{"compound": "N dangling bond (backed by two Si) with S in place of the N near the interface of nitrided SiO2 on Si(110)", "system": "in the silicon, 0.2 Å away from interface 2", "method": "r2SCAN meta-GGA", "remark": "one site in one model; the defect moves or rebonds away from this site; not checked against measurements", "passivation reaction energy (negative if exothermic) exchanging atoms with orthorhombic S8 and N2 molecules (Fermi level at mid-gap of Si) [eV]": 0.27}